Calculated properties

[hybrid DFT (HSE06)] CdBeBr4 (P-42c): calculated bandgap = 4.31 eV
[r2SCAN+rVV10] K2PtBr5 (Cmcm): calculated bandgap = 0.00 eV
[r2SCAN+rVV10] MgFeGe (P4/nmm): calculated bandgap = 0.00 eV
[hybrid DFT (HSE06)] Cs2Se3 (Cmc21): calculated bandgap = 1.65 eV
[r2SCAN+rVV10] NaCuHf2Se5 (Cmcm): calculated bandgap = 0.73 eV
[hybrid DFT (HSE06)] BeP2O5F2 (C2/c): calculated bandgap = 8.29 eV
[DFT (r2SCAN)] Na3AsS3 (P213): calculated bandgap = 2.89 eV
[DFT-PBEsol] sodium metaborate (NaBO2) (P21/c): calculated bandgap = 4.42 eV